Calculated properties

c-BN | PET-OMAD-S (machine-learned potential) | bulk modulus: 364 GPa; vs experiment: bulk modulus = 401 GPa (cubic, polycrystal, 298 K)